DFT results

## infinite-layer LaNiO₂, -0.8% equibiaxial strain in (001)
r2SCAN meta-GGA results
mean density of states in a window of roughly ±0.2 eV centred on E_F: 0.126 states/eV per atom
spin polarization around the Fermi energy: 58.31 %
maximum local spin moment: 0.906 μB

## RhCu₂ in #164
BEEF-vdW results
mean density of states in a window of roughly ±0.2 eV centred on E_F: 0.895 states/eV per atom
mean Fermi speed: 3.524 10⁵ m/s
directionally averaged bare plasma frequency: 6.475 eV
bare in-plane plasma frequency ω_p,ab: 6.742 eV
c-axis Drude plasma frequency: 5.905 eV
bulk resistivity × MFP, directional mean: 7.194 10⁻¹⁶ Ω m²

## RuRhPtAl₃ in #38, +3% equibiaxial strain in (001)
HSE06 hybrid DFT results
mean density of states in a window of roughly ±0.2 eV centred on E_F: 0.169 states/eV per atom
elastic strain energy: 27.54 meV per atom
average in-plane stress (tensile positive): 10.34 GPa

## TiRu₃RhAl₃ in #38
rSCAN results
mean density of states in a window of roughly ±0.2 eV centred on E_F: 0.441 states/eV per atom

## Sr₂RuAlO₆ in #225, +0.5% equibiaxial strain in (001)
DFT (PBEsol) results
remark: not the ground state
mean density of states in a window of roughly ±0.2 eV centred on E_F: 0.325 states/eV per atom
spin polarization around the Fermi energy: 10.56 %
maximum local spin moment: 1.316 μB
elastic strain energy: 0.558 meV per atom
average in-plane stress (tensile positive): 1.624 GPa

## LaZnSi in #119, lattice fixed to that of LaAuSi
r2SCAN meta-GGA results
mean density of states in a window of roughly ±0.2 eV centred on E_F: 0.590 states/eV per atom
directionally averaged bare plasma frequency: 2.702 eV
bare in-plane plasma frequency ω_p,ab: 2.638 eV
c-axis Drude plasma frequency: 2.827 eV
bulk resistivity × MFP, directional mean: 21.58 10⁻¹⁶ Ω m²
basal-plane ρλ: 23.93 10⁻¹⁶ Ω m²

## Ti₄RuPd in #123, -2% equibiaxial strain in (001)
MS-PBEl results
remark: doubtful: the average over energy may be far from the value at the Fermi level itself, and can even change the other way
mean density of states in a window of roughly ±0.2 eV centred on E_F: 0.712 states/eV per atom

## TiSnTaSe₆ in #156, +2% biaxial (101̄0) strain at constant perpendicular cell length
BEEF-vdW results
mean density of states in a window of roughly ±0.2 eV centred on E_F: 0.397 states/eV per atom
elastic strain energy: 3.366 meV per atom
average in-plane stress (tensile positive): 1.079 GPa

## TiMn₂S₆ in #164
DFT-LDA results
mean density of states in a window of roughly ±0.2 eV centred on E_F: 0.421 states/eV per atom
spin polarization around the Fermi energy: -20.12 %
maximum local spin moment: 2.763 μB

## ZrCuGe₂ in #129
r2SCAN+D3(BJ)+SOC results
mean density of states in a window of roughly ±0.2 eV centred on E_F: 0.391 states/eV per atom

## Sn₃STe₃Se₂ in #1
rVV10 results
mean density of states in a window of roughly ±0.2 eV centred on E_F: 0.514 states/eV per atom
G_VRH: 8.06 GPa
Young's modulus (Voigt–Reuss–Hill average): 22.68 GPa
ν_VRH: 0.407

## CoPtGe₂Si₂ in #166
HSE06 hybrid DFT results
mean density of states in a window of roughly ±0.2 eV centred on E_F: 0.181 states/eV per atom

## YSc₃C₂Se₂ in #156, lattice fixed to that of YSc₃C₂S₂
HSE06 hybrid DFT results
mean density of states in a window of roughly ±0.2 eV centred on E_F: 0.029 states/eV per atom

## IrO2 in P42/mnm, +2.25% shear strain between [100] and [001]
SCAN+rVV10 results
mean density of states in a window of roughly ±0.2 eV centred on E_F: 0.471 states/eV per atom
elastic strain energy: 1.862 meV per atom
shear stress τ: 2.685 GPa

## Si₅C₃ in #160, under uniaxial strain of -1% in the [0001] direction
HSE12s results
mean density of states in a window of roughly ±0.2 eV centred on E_F: 0.137 states/eV per atom

## MgPtPdAu in #47
r2SCAN meta-GGA results
mean density of states in a window of roughly ±0.2 eV centred on E_F: 0.528 states/eV per atom
mean Fermi speed: 5.405 10⁵ m/s
directionally averaged bare plasma frequency: 6.122 eV
bulk resistivity × MFP, directional mean: 10.02 10⁻¹⁶ Ω m²